{"formula": "tetragonal AuAgMg2", "sg": "P4/mmm", "xc": "DFT-r2SCAN", "bare Drude plasma energy [eV]": 8.28, "minimum Drude plasma frequency over polarization directions [eV]": 8.09, "lowest plasmon energy ħω_pl [eV]": 7.95, "plasmonic FOM (−Re ε/Im ε) at 633 nm": 1.1, "αs (opaque sample) [%]": 16, "visible transmittance T_vis at a film thickness of 10 nm [%]": 22}
{"formula": "Zr4Au3In", "sg": "P4/mmm", "xc": "DFT-r2SCAN", "bare Drude plasma energy [eV]": 4.82, "minimum Drude plasma frequency over polarization directions [eV]": 4.21, "lowest plasmon energy ħω_pl [eV]": 12.87, "plasmonic FOM (−Re ε/Im ε) at 633 nm": 0.10, "αs (opaque sample) [%]": 41, "visible transmittance T_vis at a film thickness of 10 nm [%]": 37}
{"formula": "monoclinic Sn2Ag3La", "sg": "C2/m", "xc": "DFT-r2SCAN", "bare Drude plasma energy [eV]": 3.63, "minimum Drude plasma frequency over polarization directions [eV]": 2.70, "lowest plasmon energy ħω_pl [eV]": 11.66, "αs (opaque sample) [%]": 43, "visible transmittance T_vis at a film thickness of 10 nm [%]": 22, "spectral extent of optical hyperbolicity [eV]": 0.00}
{"formula": "tetragonal SnLa4Sb2", "sg": "I-42d", "xc": "r2SCAN+rVV10", "bare Drude plasma energy [eV]": 1.87, "lowest plasmon energy ħω_pl [eV]": 13.13, "αs (opaque sample) [%]": 57, "visible transmittance T_vis at a film thickness of 10 nm [%]": 39, "spectral extent of optical hyperbolicity [eV]": 0.00, "average imaginary part of the interband relative permittivity (800–2500 nm)": 16}
{"formula": "monoclinic Ni2Y2Si2C", "sg": "C2/m", "xc": "DFT-r2SCAN", "bare Drude plasma energy [eV]": 3.79, "minimum Drude plasma frequency over polarization directions [eV]": 2.99, "lowest plasmon energy ħω_pl [eV]": 16.18, "αs (opaque sample) [%]": 48, "visible transmittance T_vis at a film thickness of 10 nm [%]": 36, "spectral extent of optical hyperbolicity [eV]": 0.00}
{"formula": "cubic IrMg", "sg": "Pm-3m", "xc": "DFT-r2SCAN", "bare Drude plasma energy [eV]": 8.50, "lowest plasmon energy ħω_pl [eV]": 16.51, "plasmonic FOM (−Re ε/Im ε) at 633 nm": 1.9, "αs (opaque sample) [%]": 24, "visible transmittance T_vis at a film thickness of 10 nm [%]": 45, "average imaginary part of the interband relative permittivity (800–2500 nm)": 4.1}
{"formula": "tetragonal PdNi4La2P3", "sg": "P-4m2", "xc": "DFT-r2SCAN", "bare Drude plasma energy [eV]": 3.16, "minimum Drude plasma frequency over polarization directions [eV]": 1.85, "lowest plasmon energy ħω_pl [eV]": 15.09, "αs (opaque sample) [%]": 49, "visible transmittance T_vis at a film thickness of 10 nm [%]": 30, "spectral extent of optical hyperbolicity [eV]": 0.00}
{"formula": "orthorhombic Zn2Au2Y3Si4", "sg": "Immm", "xc": "DFT-r2SCAN", "bare Drude plasma energy [eV]": 4.02, "minimum Drude plasma frequency over polarization directions [eV]": 3.77, "lowest plasmon energy ħω_pl [eV]": 15.28, "αs (opaque sample) [%]": 48, "visible transmittance T_vis at a film thickness of 10 nm [%]": 27, "spectral extent of optical hyperbolicity [eV]": 0.00}